{"compound": "intermetallic TiTaRu2", "space_group": "Fm-3m", "system": "(110) facet, 8.8 Å thick film", "method": "DFT (PBE)", "remark": "doubtful", "density of states within about 0.2 eV of the Fermi energy [states/eV per atom]": 0.723}
{"compound": "intermetallic AuAg", "space_group": "R-3m", "system": "(11-20) facet, 5.9 Å thick film", "method": "PET-OMat-S (machine-learned potential)", "γ_surf [J m-2]": 0.84}